Q: What does r²SCAN-D4//rev-vdW-DF2 give for the sublimation 1/3 Zn3(C6H12NO)3(Me)3(s) → ZnC7H15NO(g) (C6H12NO has SMILES CC([O-])=NC(C)(C)C) (crystalline molecular solid, P-1 symmetry, primitive-cell Z = 2) (remark: the same calculation in rev-vdW-DF2 missed its lab check on differences between like compounds)?
A: The electronic energy change on sublimation (no vibrational terms) is 119.7 kJ/mol and the sublimation enthalpy at 298 K, estimated as the static lattice energy magnitude minus 2RT is 114.7 kJ/mol.

Task: estimate the r²SCAN-D4//rev-vdW-DF2 result for solid C8H18Br4Si2 (SMILES CC(C)(C)[Si](Br)(Br)[Si](Br)(Br)C(C)(C)C) (molecular crystal in the P-1 structure, primitive cell of 1 formula unit) (remark: the same calculation in rev-vdW-DF2 missed its lab check on differences between like compounds).
Answer: electronic energy change on sublimation (no vibrational terms) 90.2 kJ/mol, latent heat of sublimation at 298 K 86.3 kJ/mol and dispersion component (D4) of the static energy of sublimation 61.8 kJ/mol

Task: estimate the PBE0-D4//rev-vdW-DF2 result for the sublimation Ga2(NHtBu)2H4(s) → Ga2(NHtBu)2H4(g) (molecular crystal, space group Pccn, 4 formula units per primitive cell) (remark: the same calculation in rev-vdW-DF2 missed its lab check on differences between like compounds).
Answer: electronic energy change on sublimation (no vibrational terms) 95.2 kJ/mol, sublimation enthalpy at 298 K, estimated as the static lattice energy magnitude minus 2RT 90.2 kJ/mol and dispersion component (D4) of the static energy of sublimation 89.0 kJ/mol

Q: What does r²SCAN+rVV10//rev-vdW-DF2 give for the sublimation In2(C7H8NO)2(Me)4(s) → In2(C7H8NO)2(Me)4(g) (C7H8NO has SMILES CC([O-])c1ccccn1) (hypothetical molecular crystal, P2/c, primitive cell containing 2 f.u., structure prototype: the Ga analog) (remark: the same calculation in rev-vdW-DF2 missed its lab check on differences between like compounds)?
A: The electronic energy change on sublimation (no vibrational terms) is 168.4 kJ/mol and the sublimation enthalpy at 298 K, estimated as the static lattice energy magnitude minus 2RT is 163.4 kJ/mol.

Task: estimate the r²SCAN+rVV10//rev-vdW-DF2 result for solid Mo(C6H9N2O)2O2 (C6H9N2O has SMILES CC(C)([O-])n1cccn1) (molecular crystal, space group Cc, 2 formula units per primitive cell) (remark: the same calculation in rev-vdW-DF2 missed its lab check on differences between like compounds).
Answer: electronic energy change on sublimation (no vibrational terms) 162.9 kJ/mol and sublimation enthalpy at 298 K, estimated as the static lattice energy magnitude minus 2RT 157.9 kJ/mol

Q: What does r²SCAN+rVV10//rev-vdW-DF2 give for solid Ti(C18H24N2)(NMe2)2 (C18H24N2 has SMILES CC1(C)CC(C)(C)CC(c2ccc[n-]2)(c2ccc[n-]2)C1) (crystalline molecular solid, P21/c symmetry, primitive-cell Z = 4) (remark: the same calculation in rev-vdW-DF2 missed its lab check on differences between like compounds)?
A: The electronic energy change on sublimation (no vibrational terms) is 152.7 kJ/mol and the sublimation enthalpy at 298 K, estimated as the static lattice energy magnitude minus 2RT is 147.8 kJ/mol.

Task: estimate the r²SCAN-D4//rev-vdW-DF2 result for solid Ni(tmeda)(acac)2 (molecular crystal, space group Pc, 2 formula units per primitive cell) (remark: the same calculation in rev-vdW-DF2 missed its lab check on differences between like compounds).
Answer: electronic energy change on sublimation (no vibrational terms) 112.1 kJ/mol, sublimation enthalpy at 298 K, estimated as the static lattice energy magnitude minus 2RT 107.2 kJ/mol and dispersion component (D4) of the static energy of sublimation 77.3 kJ/mol

Q: What does PBE0-D4//rev-vdW-DF2 give for the vaporization of 1/2 Ta2Cl10(s) as TaCl5(g) (crystalline molecular solid, C2/m symmetry, primitive-cell Z = 3) (remark: the same calculation in rev-vdW-DF2 missed its lab check on differences between like compounds)?
A: The electronic energy change on sublimation (no vibrational terms) is 77.8 kJ/mol and the latent heat of sublimation at 298 K is 72.9 kJ/mol.

Task: estimate the PBE0-D4//rev-vdW-DF2 result for solid Mo(C4H6F3O)4O (C4H6F3O has SMILES CC(C)([O-])C(F)(F)F) (molecular crystal, space group P-1, hypothetical packing copied from the W analogue) (remark: the same calculation in rev-vdW-DF2 missed its lab check on differences between like compounds).
Answer: electronic energy change on sublimation (no vibrational terms) 99.8 kJ/mol, latent heat of sublimation at 298 K 95.5 kJ/mol and dispersion component (D4) of the static energy of sublimation 112.1 kJ/mol

Task: estimate the PBE0-D4//rev-vdW-DF2 result for the sublimation 1/2 Ti2(C6H12O2)2(dmae)4(s) → TiC14H32N2O4(g) (C6H12O2 has SMILES CC(C)([O-])C(C)(C)[O-]) (molecular crystal in the P-1 structure, primitive cell of 1 formula unit) (remark: the same calculation in rev-vdW-DF2 missed its lab check on differences between like compounds).
Answer: electronic energy change on sublimation (no vibrational terms) 99.4 kJ/mol and sublimation enthalpy at 298 K, estimated as the static lattice energy magnitude minus 2RT 94.5 kJ/mol

Task: estimate the rev-vdW-DF2 result for HgBr2(cr) (molecular crystal, space group Cmc21, 2 formula units per primitive cell) (remark: this method missed its lab check on differences between like compounds; this functional's sublimation energies depend on the pseudopotentials).
Answer: electronic energy change on sublimation (no vibrational terms) 83.1 kJ/mol, latent heat of sublimation at 298 K 79.5 kJ/mol, static sublimation energy without molecular relaxation 97.2 kJ/mol and ΔE_relax (isolated molecule, crystal geometry → optimized geometry) -14.1 kJ/mol

Q: What does rev-vdW-DF2 give for solid Hf(C12H14NO)2(NMe2)2 (C12H14NO has SMILES CC([O-])=CC(C)=Nc1ccc(C)cc1) (molecular crystal, space group P21/c, 4 formula units per primitive cell) (remark: this method missed its lab check on differences between like compounds; this functional's sublimation energies depend on the pseudopotentials)?
A: The electronic energy change on sublimation (no vibrational terms) is 165.9 kJ/mol, the sublimation enthalpy at 298 K, estimated as the static lattice energy magnitude minus 2RT is 160.9 kJ/mol, the static sublimation energy without molecular relaxation is 179.3 kJ/mol and the ΔE_relax (isolated molecule, crystal geometry → optimized geometry) is -13.5 kJ/mol.

Task: estimate the rev-vdW-DF2 result for the sublimation Mg2(thd)2(dmamp)2(s) → Mg2(thd)2(dmamp)2(g) (molecular crystal in the P-1 structure, primitive cell of 1 formula unit) (remark: this method missed its lab check on differences between like compounds; this functional's sublimation energies depend on the pseudopotentials).
Answer: electronic energy change on sublimation (no vibrational terms) 172.9 kJ/mol, sublimation enthalpy at 298 K, estimated as the static lattice energy magnitude minus 2RT 167.9 kJ/mol, static sublimation energy without molecular relaxation 179.1 kJ/mol and ΔE_relax (isolated molecule, crystal geometry → optimized geometry) -6.2 kJ/mol

Q: What does r²SCAN-D4//rev-vdW-DF2 give for solid Ga(C7H9O2)3 (C7H9O2 has SMILES CC(=O)C1=C([O-])CCC1) (hypothetical molecular crystal, P21/c, primitive cell containing 4 f.u., structure prototype: the Al analog) (remark: the same calculation in rev-vdW-DF2 missed its lab check on differences between like compounds)?
A: The electronic energy change on sublimation (no vibrational terms) is 175.0 kJ/mol, the sublimation enthalpy at 298 K, estimated as the static lattice energy magnitude minus 2RT is 170.1 kJ/mol and the dispersion component (D4) of the static energy of sublimation is 106.9 kJ/mol.

Q: What does r²SCAN+rVV10//rev-vdW-DF2 give for solid W(C9H14Si)(CO)3 (C9H14Si has SMILES C[Si](C)(C)c1ccccc1) (hypothetical molecular crystal, P-1, primitive cell containing 2 f.u., structure prototype: the Mo analog) (remark: the same calculation in rev-vdW-DF2 missed its lab check on differences between like compounds)?
A: The electronic energy change on sublimation (no vibrational terms) is 127.2 kJ/mol and the sublimation enthalpy at 298 K, estimated as the static lattice energy magnitude minus 2RT is 122.3 kJ/mol.

Task: estimate the PBE0-D4//rev-vdW-DF2 result for solid Al(C4H14BN2)2H (C4H14BN2 has SMILES CN(C)[BH2-]N(C)C) (molecular crystal, space group Pnn2, 2 formula units per primitive cell, an ordered model of a disordered crystal) (remark: the same calculation in rev-vdW-DF2 missed its lab check on differences between like compounds).
Answer: electronic energy change on sublimation (no vibrational terms) 93.1 kJ/mol, latent heat of sublimation at 298 K 89.6 kJ/mol and dispersion component (D4) of the static energy of sublimation 87.1 kJ/mol

Q: What does r²SCAN+rVV10//rev-vdW-DF2 give for the sublimation Ga2(C5H10N)2H4(s) → Ga2(C5H10N)2H4(g) (C5H10N has SMILES C1CC[N-]CC1) (crystalline molecular solid, P21/c symmetry, primitive-cell Z = 2) (remark: the same calculation in rev-vdW-DF2 missed its lab check on differences between like compounds)?
A: The electronic energy change on sublimation (no vibrational terms) is 104.5 kJ/mol and the latent heat of sublimation at 298 K is 100.0 kJ/mol.

Q: What does PBE0-D4//rev-vdW-DF2 give for solid Gd(C8H17N2)3 (C8H17N2 has SMILES CC[N-]C(C)=NC(C)(C)C) (crystalline molecular solid, P21/c symmetry, primitive-cell Z = 4) (remark: the same calculation in rev-vdW-DF2 missed its lab check on differences between like compounds)?
A: The electronic energy change on sublimation (no vibrational terms) is 124.7 kJ/mol, the sublimation enthalpy at 298 K, estimated as the static lattice energy magnitude minus 2RT is 119.8 kJ/mol and the dispersion component (D4) of the static energy of sublimation is 153.2 kJ/mol.

Task: estimate the r²SCAN-D4//rev-vdW-DF2 result for the sublimation 1/2 Cu2(C10H17N2)2(s) → CuC10H17N2(g) (C10H17N2 has SMILES CC1(C)CC2CC(C)(C)[N-]C2=N1) (molecular crystal, space group Pbca, Z = 4) (remark: the same calculation in rev-vdW-DF2 missed its lab check on differences between like compounds).
Answer: electronic energy change on sublimation (no vibrational terms) 363.0 kJ/mol and latent heat of sublimation at 298 K 356.5 kJ/mol

Task: estimate the PBE0-D4//rev-vdW-DF2 result for the sublimation 1/3 Sn3(Me)6S3(s) → SnC2H6S(g) (molecular solid, space group P43212, 4 formula units in the primitive cell) (remark: the same calculation in rev-vdW-DF2 missed its lab check on differences between like compounds).
Answer: electronic energy change on sublimation (no vibrational terms) 226.9 kJ/mol and sublimation enthalpy at 298 K, estimated as the static lattice energy magnitude minus 2RT 222.0 kJ/mol

Q: What does rev-vdW-DF2 give for solid chromium 2,4-pentanedionate (Cr(C5H7O2)3) (crystalline molecular solid, P21/c symmetry, primitive-cell Z = 4) (remark: this method missed its lab check on differences between like compounds; this functional's sublimation energies depend on the pseudopotentials)?
A: The electronic energy change on sublimation (no vibrational terms) is 142.8 kJ/mol, the latent heat of sublimation at 298 K is 137.8 kJ/mol, the static sublimation energy without molecular relaxation is 151.5 kJ/mol and the ΔE_relax (isolated molecule, crystal geometry → optimized geometry) is -8.7 kJ/mol.

Task: estimate the rev-vdW-DF2 result for solid Sn(C4H9)2(C4H6S2) (C4H9 has SMILES [CH2-]CCC, C4H6S2 has SMILES CC([S-])=C(C)[S-]) (crystalline molecular solid, P-1 symmetry, primitive-cell Z = 4) (remark: this method missed its lab check on differences between like compounds; this functional's sublimation energies depend on the pseudopotentials).
Answer: electronic energy change on sublimation (no vibrational terms) 137.1 kJ/mol, sublimation enthalpy at 298 K, estimated as the static lattice energy magnitude minus 2RT 132.1 kJ/mol, static sublimation energy without molecular relaxation 165.9 kJ/mol and ΔE_relax (isolated molecule, crystal geometry → optimized geometry) -28.8 kJ/mol

Task: estimate the r²SCAN-D4//rev-vdW-DF2 result for the sublimation Y2(C2H12B2N)6(s) → Y2(C2H12B2N)6(g) (C2H12B2N has SMILES [BH3-][N+]([BH3-])(C)C) (molecular crystal, space group Pna21, 4 formula units per primitive cell) (remark: the same calculation in rev-vdW-DF2 missed its lab check on differences between like compounds).
Answer: electronic energy change on sublimation (no vibrational terms) 168.6 kJ/mol, sublimation enthalpy at 298 K, estimated as the static lattice energy magnitude minus 2RT 163.6 kJ/mol and dispersion component (D4) of the static energy of sublimation 113.3 kJ/mol

Task: estimate the rev-vdW-DF2 result for the sublimation 1/2 Al2(dmae)2Cl4(s) → AlC4Cl2H10NO(g) (hypothetical molecular crystal, P21/c, primitive cell containing 2 f.u., structure prototype: the Ga analog) (remark: this method missed its lab check on differences between like compounds; this functional's sublimation energies depend on the pseudopotentials).
Answer: electronic energy change on sublimation (no vibrational terms) 171.9 kJ/mol and latent heat of sublimation at 298 K 165.3 kJ/mol

Task: estimate the PBE0-D4//rev-vdW-DF2 result for the sublimation Cu2(C9H18N2)2(OtBu)2(s) → Cu2(C9H18N2)2(OtBu)2(g) (C9H18N2 has SMILES CC(C)N1[C-]=[N+](C(C)C)CC1) (crystalline molecular solid, P21/c symmetry, primitive-cell Z = 2) (remark: the same calculation in rev-vdW-DF2 missed its lab check on differences between like compounds).
Answer: electronic energy change on sublimation (no vibrational terms) 157.2 kJ/mol, sublimation enthalpy at 298 K, estimated as the static lattice energy magnitude minus 2RT 152.2 kJ/mol and dispersion component (D4) of the static energy of sublimation 174.2 kJ/mol

Task: estimate the r²SCAN+rVV10//rev-vdW-DF2 result for solid W(C10H16Si)(CO)3 (C10H16Si has SMILES Cc1ccc([Si](C)(C)C)cc1) (hypothetical molecular crystal, P21/c, primitive cell containing 4 f.u., structure prototype: the Cr analog) (remark: the same calculation in rev-vdW-DF2 missed its lab check on differences between like compounds).
Answer: electronic energy change on sublimation (no vibrational terms) 133.0 kJ/mol and sublimation enthalpy at 298 K, estimated as the static lattice energy magnitude minus 2RT 128.1 kJ/mol

Task: estimate the rev-vdW-DF2 result for solid Ta(acac)(OMe)4 (molecular crystal, space group Pbca, Z = 8) (remark: this method missed its lab check on differences between like compounds; this functional's sublimation energies depend on the pseudopotentials).
Answer: electronic energy change on sublimation (no vibrational terms) 127.4 kJ/mol, sublimation enthalpy at 298 K, estimated as the static lattice energy magnitude minus 2RT 122.4 kJ/mol, static sublimation energy without molecular relaxation 133.0 kJ/mol and ΔE_relax (isolated molecule, crystal geometry → optimized geometry) -5.7 kJ/mol

Q: What does rev-vdW-DF2 give for solid cobalt 2,4-pentanedionate (Co(C5H7O2)3) (crystalline molecular solid, P21/c symmetry, primitive-cell Z = 4) (remark: this method missed its lab check on differences between like compounds; this functional's sublimation energies depend on the pseudopotentials)?
A: The electronic energy change on sublimation (no vibrational terms) is 145.1 kJ/mol, the latent heat of sublimation at 298 K is 138.4 kJ/mol, the static sublimation energy without molecular relaxation is 151.9 kJ/mol and the ΔE_relax (isolated molecule, crystal geometry → optimized geometry) is -6.9 kJ/mol.

Task: estimate the rev-vdW-DF2 result for solid Cu2(C6H10)2(C2O4) (C6H10 has SMILES CCC#CCC, C2O4 has SMILES O=C([O-])C(=O)[O-]) (crystalline molecular solid, P21/c symmetry, primitive-cell Z = 2) (remark: this method missed its lab check on differences between like compounds; this functional's sublimation energies depend on the pseudopotentials).
Answer: electronic energy change on sublimation (no vibrational terms) 174.5 kJ/mol, latent heat of sublimation at 298 K 170.7 kJ/mol, static sublimation energy without molecular relaxation 183.1 kJ/mol and ΔE_relax (isolated molecule, crystal geometry → optimized geometry) -8.6 kJ/mol

Q: What does r²SCAN+rVV10//rev-vdW-DF2 give for solid Nb(C5Me5)(C7H7) (C7H7 has SMILES C1=CC=C[CH-]C=C1) (molecular crystal, space group Pnma, 4 formula units per primitive cell, hypothetical packing copied from the Ta analogue, an ordered model of a disordered crystal) (remark: the same calculation in rev-vdW-DF2 missed its lab check on differences between like compounds)?
A: The electronic energy change on sublimation (no vibrational terms) is 118.7 kJ/mol and the sublimation enthalpy at 298 K, estimated as the static lattice energy magnitude minus 2RT is 113.7 kJ/mol.

Task: estimate the PBE0-D4//rev-vdW-DF2 result for the sublimation Zr2(thd)2(OiPr)6(s) → Zr2(thd)2(OiPr)6(g) (molecular crystal, space group P-1, 1 formula unit per primitive cell, an ordered model of a disordered crystal) (remark: the same calculation in rev-vdW-DF2 missed its lab check on differences between like compounds).
Answer: electronic energy change on sublimation (no vibrational terms) 155.0 kJ/mol, latent heat of sublimation at 298 K 153.2 kJ/mol and dispersion component (D4) of the static energy of sublimation 191.9 kJ/mol

Q: What does rev-vdW-DF2 give for solid C10H24Cl2GeN6 (SMILES CN(C)C(=[N][Ge]([Cl])([Cl])[N]=C(N(C)C)N(C)C)N(C)C) (crystalline molecular solid, P21/c symmetry, primitive-cell Z = 4) (remark: this method missed its lab check on differences between like compounds; this functional's sublimation energies depend on the pseudopotentials)?
A: The electronic energy change on sublimation (no vibrational terms) is 142.8 kJ/mol, the sublimation enthalpy at 298 K, estimated as the static lattice energy magnitude minus 2RT is 137.8 kJ/mol, the static sublimation energy without molecular relaxation is 154.6 kJ/mol and the ΔE_relax (isolated molecule, crystal geometry → optimized geometry) is -11.8 kJ/mol.